triclinic Zn3Cd3S5Se (P1, No. 1), lattice parameters set to Mg3Zn3S5Se values
functional: HSE
calculated smallest direct gap: 2.730 eV

trigonal Ta2WVS8 (P3m1, No. 156)
functional: mBEEF
largest local spin magnetic moment μ_spin: 1.196 μ_B

trigonal Sc9Al3N2 (P-3m1, No. 164), 4 GPa
functional: HSE
calculated electronic band gap: 0.00 eV

tetragonal CaSn2S3 (I4/mmm, No. 139)
functional: LDA
formation energy: -1.12 eV per atom

tetragonal FeCo2Ni9 (P4/mmm, No. 123)
functional: GGA-PBEsol
formation energy: -0.01 eV per atom

VW3S4Te4 (Pm)
functional: rev-vdW-DF2
volume: 21.7 Å3/atom

tetragonal MnGaGe (P4/nmm, No. 129), +2% isotropic strain within the (001) plane
functional: GGA-PBEsol
lattice constant a: 3.970 Å
cell parameter along the c axis: 5.696 Å
theoretical density: 7.300 g/cm3
average nearest-neighbor distance: 2.498 Å
smallest first-neighbour distance of manganese: 2.518 Å
distance from Mn to its farthest first-shell neighbor: 2.807 Å
experimental value: unstrained MnGaGe (Cu2Sb type, P4/nmm): a = 3.963, c = 5.895 Å

tetragonal Ta6VRu (I4/mmm, No. 139)
functional: GGA-PBEsol
volume: 16.4 Å3/atom

monoclinic YScAl4N6 (Pm, No. 6)
functional: GGA-PBEsol
conduction-band effective mass: 0.32 m_0

monoclinic Mg2Al2ZnS6 (C2/m, No. 12)
functional: HSE
calculated electronic band gap: 2.85 eV

orthorhombic ZnSiN2 (Pna21), +3% shear strain between [001] and [100]
functional: HSE
average nearest-neighbor distance: 1.812 Å
smallest first-neighbour distance of silicon: 1.730 Å
distance from Si to its farthest first-shell neighbor: 1.751 Å

epsilon-Mn4N
functional: r2SCAN+rVV10
mean density of states in a window of roughly ±0.2 eV centred on EF: 0.859 states/eV per atom
spin polarization around the Fermi energy: -58.50 %
largest local spin magnetic moment μ_spin: 3.954 μ_B
experimental value: ordered moment 0.9 μB (perovskite type, for Mn, Mn(f) site, antiparallel to Mn(e))